BaMgIn3, (100) film, about 7 Å thick; r2SCAN meta-GGA; WF 3.65 eV
MgFePO₅ (P1, no. 1), neutral Vac(Fe), periodic cell with 32 atoms; DFT (PBEsol); total spin moment per cell 4 μ_B; maximum atom-resolved spin moment 2.829 μ_B
tantalum molybdenum oxide (TaMoO₄) (Cmmm, no. 65), (100) surface plane, slab thickness = 3.5 Å; r2SCAN meta-GGA; electronic density of states near the Fermi level (within about 0.2 eV) 0.688 states/eV per atom
chalcopyrite-type zinc silicon phosphide; GW (G₀W₀@r2SCAN); computed widest band gap in the vicinity of the Fermi level 1.946 eV; computed HOMO-LUMO gap 1.946 eV [experiment: band gap 2.13 eV (77 K, pseudodirect, possibly indirect or defect-related; E perpendicular to c, absorption)]
Fe-Rh-Pd compound Fe₃RhPd₂ (Cmmm, no. 65); MS1; electronic density of states near the Fermi level (within about 0.2 eV) 0.768 states/eV per atom; spin polarization near the Fermi level -44.80 %; maximum atom-resolved spin moment 3.132 μ_B
Ni-Al compound NiAl₄ (I4/mmm, no. 139); HSE06 hybrid DFT (remark: doubtful); electronic density of states near the Fermi level (within about 0.4 eV) 0.317 states/eV per atom
rubidium potassium sodium antimonide (RbKNaSb) (P3̄m1, no. 164); HSE06 hybrid DFT; computed lowest direct bandgap 0.896 eV
Cd3Zn2S5 (Imm2), neutral Cd interstitial, 30-atom cell, from the pure elements; optB88-vdW (remark: doubtful: it includes the strain energy of another functional's geometry); defect formation energy 3.22 eV
Mg-Cd-Y-Cu compound MgCd₂Y₃Cu₃ (Amm2, no. 38); r2SCAN meta-GGA; bulk modulus B 73 GPa
Eu-Ir-Sn compound EuIrSn₂ (Cmcm, no. 63), (001) surface plane, slab thickness = 15.0 Å; r2SCAN meta-GGA; net magnetic moment μ 1.73 μB per atom
vanadium boride (VB₃) (R3̄m, no. 166), neutral Bᵢ, periodic cell with 32 atoms; r2SCAN meta-GGA; largest displacement of a host atom 0.076 Å
ZnAlAsSe (R3m, no. 160), (112̄0) surface plane, slab thickness = 8.0 Å; HSE06 hybrid DFT; surface energy 0.58 J m-2
pyrite-type lithium superoxide, (001) surface plane, slab thickness = 9.6 Å; HSE06 hybrid DFT; VBM depth below vacuum 6.09 eV
V-Rh-Ga compound VRh₂Ga (P4/mmm, no. 123); r2SCAN meta-GGA; electronic density of states near the Fermi level (within about 0.4 eV) 0.641 states/eV per atom
Ti-Rh compound Ti₃Rh (Cmcm, no. 63), (001) surface plane, slab thickness = 4.4 Å; r2SCAN meta-GGA; computed band gap 0.00 eV
V2O3 (R-3); r2SCAN meta-GGA (remark: doubtful: it relaxed to a cell whose proportions differ from the given one's by over 8%); electronic density of states near the Fermi level (within about 0.4 eV) 0.446 states/eV per atom; spin polarization near the Fermi level 99.57 %; maximum atom-resolved spin moment 1.811 μ_B [experiment: V2O3 (monoclinic, C2/c): ordered moment 1.2 μB (for V, neutron diffraction)]
tungsten molybdenum silicide (WMo₄Si₃) (I4/mcm, no. 140), (101) surface plane, slab thickness = 4.4 Å; HSE06 hybrid DFT; WF 4.53 eV
Zr3FeSi3 (C2/m), Ge substituting for Si (next to 3 Fe), 1 in 18; HSE06 hybrid DFT; electronic density of states near the Fermi level (within about 0.4 eV) 0.313 states/eV per atom
ScZr8 (I4/mmm); r2SCAN meta-GGA; electronic density of states near the Fermi level (within about 0.2 eV) 1.480 states/eV per atom
yttrium molybdenum antimonide (Y₆MoSb₂) (P6̄2m, no. 189), (101̄0) surface plane, slab thickness = 21.0 Å; PBEsol+DMFT; largest long-lived d-shell local moment in the paramagnetic state 0.077 μ_B; largest unscreened (instantaneous) d-shell local moment 1.829 μ_B; QP mass enhancement 1.012
niobium molybdenum arsenide (NbMoAs₂) (Pc, no. 7); PBEsol+DMFT; largest long-lived d-shell local moment in the paramagnetic state 0.135 μ_B; largest unscreened (instantaneous) d-shell local moment 1.772 μ_B; QP mass enhancement 1.117
platinum tantalum selenide (PtTa₂Se₆) (C2/m, no. 12); r2SCAN+D3(BJ); atomic volume 22.1 Å³/atom
beta-Mn-type Mo₃Al₂C; SCAN (remark: doubtful: it includes the strain energy of another functional's geometry); ΔEf -0.20 eV atom⁻¹
InGa₅P₄As₂ (C222, no. 21), Si(As), 1 out of 4; r2SCAN meta-GGA; length of lattice vector a 5.568 Å; b 16.93 Å; lattice constant c 5.569 Å; average distance from the dopant site to its 4 nearest neighbors 2.400 Å; relative change in volume per atom -0.235 %